When monoclinic CuMg2O3 (20-1) (space group C2/m, no. 12) (top layer O, then Mg) is calculated with DFT-r2SCAN, the surface LUMO depth below the bulk conduction band minimum is 0.39 eV and the average surface stress (fxx + fyy)/2 (positive in tension) is 4.5 N/m.

We ran DFT-r2SCAN on HTT La2CuO4 (103) (top layer a half layer of O, then O and La) and found that its surface LUMO depth below the bulk conduction band minimum is 0.43 eV and its average surface stress (fxx + fyy)/2 (positive in tension) is -0.1 N/m.

When monoclinic C14H16Ag2F6N6O8S2 (20-1) (space group C2/m, no. 12) (top layer F, then C, 2 F, 2 O, S, 2 H, OH, O, H, 2 H, CH2 and 3 C) is calculated with r2SCAN+rVV10, the surface LUMO depth below the bulk conduction band minimum is 0.10 eV and the average surface stress (fxx + fyy)/2 (positive in tension) is -0.1 N/m.

We ran r2SCAN+U on monoclinic Co(VO)2(PO4)2 (10-1) (space group P2_1/c, no. 14) (top layer V, then 2 O) and found that its surface LUMO depth below the bulk conduction band minimum is 0.38 eV and its average surface stress (fxx + fyy)/2 (positive in tension) is -0.3 N/m.

When monoclinic perovskite BiScO3 (20-1) (top layer a half layer of Sc, then Bi) is calculated with DFT-r2SCAN, the surface LUMO depth below the bulk conduction band minimum is 0.22 eV and the average surface stress (fxx + fyy)/2 (positive in tension) is 0.9 N/m.

When orthorhombic TaSbO4 (110) (space group Pnna, no. 52) (top layer O, then O, O, Ta and O) is calculated with DFT-r2SCAN, the surface LUMO depth below the bulk conduction band minimum is 0.20 eV and the average surface stress (fxx + fyy)/2 (positive in tension) is -0.7 N/m.

We ran DFT-r2SCAN on rhombohedral Sr3MgPtO6 (01-12) (space group R-3c, no. 167) (top layer a half layer of SrMg, then O) and found that its surface LUMO depth below the bulk conduction band minimum is 1.96 eV and its average surface stress (fxx + fyy)/2 (positive in tension) is 0.2 N/m.

We ran DFT-r2SCAN on monoclinic Sb3O4Cl (110) (space group P2/c, no. 13) (top layer Sb, then O) and found that its surface LUMO depth below the bulk conduction band minimum is 0.12 eV and its average surface stress (fxx + fyy)/2 (positive in tension) is -0.5 N/m.

When the (001) surface of Cu2FeGeSe4 (space group I-42m) (ending in half a plane of Cu over 2 Se) is calculated with DFT-r2SCAN, the surface LUMO depth below the bulk conduction band minimum is 0.11 eV and the average surface stress (fxx + fyy)/2 (positive in tension) is 0.0 N/m.

We ran r2SCAN+rVV10 on tetragonal Al2SbP (101) (space group I-42d, no. 122) (top layer a half layer of Al, then Sb) and found that its surface LUMO depth below the bulk conduction band minimum is 0.46 eV and its average surface stress (fxx + fyy)/2 (positive in tension) is 1.6 N/m.

When orthorhombic K3OCl (100) (space group Pnma, no. 62) (top layer 2 K, then Cl) is calculated with r2SCAN+rVV10 (remark: The ionisation energy lies outside the usual range, so it may be wrong), the surface LUMO depth below the bulk conduction band minimum is 0.74 eV and the average surface stress (fxx + fyy)/2 (positive in tension) is 0.3 N/m.

We ran r2SCAN+U on rhombohedral Sr3CaMnO6 (11-20) (space group R-3c, no. 167) (top layer 2 Sr, then 2 O) and found that its surface LUMO depth below the bulk conduction band minimum is 0.22 eV and its average surface stress (fxx + fyy)/2 (positive in tension) is 0.9 N/m.

We ran DFT-r2SCAN on rhombohedral GaAlAsP (11-20) (space group R3m, no. 160) (top layer GaAlAsP, then GaAlAsP) and found that its surface LUMO depth below the bulk conduction band minimum is 0.35 eV and its average surface stress (fxx + fyy)/2 (positive in tension) is 0.6 N/m.

When hexagonal KZnSb (10-10) (space group P6_3/mmc, no. 194) (top layer Zn (out of ZnSb), then Sb (out of ZnSb) and 2 K) is calculated with r2SCAN+rVV10, the surface LUMO depth below the bulk conduction band minimum is 0.69 eV and the average surface stress (fxx + fyy)/2 (positive in tension) is -0.1 N/m.

We ran r2SCAN+rVV10 on the (10-11) surface of Sr5As3H (space group P63/mcm) (ending in half a plane of Sr2H over As) and found that its surface LUMO depth below the bulk conduction band minimum is 0.44 eV and its average surface stress (fxx + fyy)/2 (positive in tension) is 0.2 N/m.

We ran r2SCAN+rVV10 on the (10-4) surface of KYGeS4 (space group P21) (ending in K (out of K2Y2) over S, half a plane of K2Y2, Ge, 3 S, S, 3 S, Ge, KY2 (out of K2Y2) and Ge) and found that its surface LUMO depth below the bulk conduction band minimum is 0.24 eV and its average surface stress (fxx + fyy)/2 (positive in tension) is -0.1 N/m.

When the (01-11) surface of Cu2InGaO4 (space group P-3m1) (ending in half a plane of Ga over O) is calculated with DFT-r2SCAN, the surface LUMO depth below the bulk conduction band minimum is 0.30 eV and the average surface stress (fxx + fyy)/2 (positive in tension) is 0.0 N/m.

When trigonal MgZnMnF6 (10-10) (space group P-31c, no. 163) (top layer a half layer of Mn2F4, then MgZnF4) is calculated with r2SCAN+U, the surface LUMO depth below the bulk conduction band minimum is 0.13 eV and the average surface stress (fxx + fyy)/2 (positive in tension) is -0.4 N/m.

We ran DFT-r2SCAN on α-BiNbO4 (100) (top layer 2 O, then NbO2) and found that its surface LUMO depth below the bulk conduction band minimum is 0.23 eV and its average surface stress (fxx + fyy)/2 (positive in tension) is 1.4 N/m.

We ran DFT-r2SCAN on the (10-1) surface of Sr3AlN3 (space group P21/c) (ending in 2 Sr over SrAl) and found that its surface LUMO depth below the bulk conduction band minimum is 1.76 eV and its average surface stress (fxx + fyy)/2 (positive in tension) is 0.5 N/m.

When the (11-20) surface of wurtzite GaP (space group P63mc) (ending in GaP over GaP) is calculated with DFT-r2SCAN, the surface LUMO depth below the bulk conduction band minimum is 0.18 eV and the average surface stress (fxx + fyy)/2 (positive in tension) is 0.3 N/m.

We ran DFT-r2SCAN on tetragonal Ba2SrIn2O6 (101) (space group I4/mmm, no. 139) (top layer InO, then O) and found that its surface LUMO depth below the bulk conduction band minimum is 0.11 eV and its average surface stress (fxx + fyy)/2 (positive in tension) is 1.6 N/m.

We ran DFT-r2SCAN on tetragonal BaCu2O2 (100) (space group I4_1/amd, no. 141) (top layer a half layer of Cu, then BaCuO2) and found that its surface LUMO depth below the bulk conduction band minimum is 0.23 eV and its average surface stress (fxx + fyy)/2 (positive in tension) is 1.1 N/m.

When the (100) surface of Ba3NF3 (space group P21/m) (ending in F over Ba) is calculated with DFT-r2SCAN, the surface LUMO depth below the bulk conduction band minimum is 0.17 eV and the average surface stress (fxx + fyy)/2 (positive in tension) is -0.3 N/m.

When monoclinic C8H8Cu2N8 (011) (space group P2_1/c, no. 14) (top layer Cu (out of Cu2C2N), then C, N, N2H, H, CuC2N (out of Cu2C2N) and N) is calculated with r2SCAN+rVV10, the surface LUMO depth below the bulk conduction band minimum is 0.12 eV and the average surface stress (fxx + fyy)/2 (positive in tension) is 0.1 N/m.

When the (100) surface of Sr2Fe3O3Se2 (space group Pbam) (ending in Fe over O) is calculated with DFT-r2SCAN, the surface LUMO depth below the bulk conduction band minimum is 0.34 eV and the average surface stress (fxx + fyy)/2 (positive in tension) is 1.2 N/m.

We ran DFT-r2SCAN on the (010) surface of Ga3AlO6 (space group P-1) (ending in 2 O over GaAlO2) and found that its surface LUMO depth below the bulk conduction band minimum is 0.12 eV and its average surface stress (fxx + fyy)/2 (positive in tension) is 2.8 N/m.

When orthorhombic Ca3AsN (001) (top layer 2 Ca, then Ca) is calculated with DFT-r2SCAN, the surface LUMO depth below the bulk conduction band minimum is 0.56 eV and the average surface stress (fxx + fyy)/2 (positive in tension) is 0.7 N/m.

When trigonal Ba2H3I (0001) (space group P-3m1, no. 164) (top layer a half layer of I, then Ba) is calculated with DFT-r2SCAN, the surface LUMO depth below the bulk conduction band minimum is 0.17 eV and the average surface stress (fxx + fyy)/2 (positive in tension) is 0.0 N/m.

We ran DFT-r2SCAN on cubic CaF2 (111) (space group Fm-3m, no. 225) (top layer F, then Ca) and found that its surface LUMO depth below the bulk conduction band minimum is 0.28 eV and its average surface stress (fxx + fyy)/2 (positive in tension) is 1.7 N/m.

We ran r2SCAN+rVV10 on monoclinic K3BAs2 (001) (space group C2/c, no. 15) (top layer K, then As) and found that its surface LUMO depth below the bulk conduction band minimum is 0.33 eV and its average surface stress (fxx + fyy)/2 (positive in tension) is 0.2 N/m.

We ran DFT-r2SCAN on cubic LiCa4B3N6 (100) (space group Im-3m, no. 229) (top layer a half layer of Ca, then N) and found that its surface LUMO depth below the bulk conduction band minimum is 1.23 eV and its average surface stress (fxx + fyy)/2 (positive in tension) is -0.2 N/m.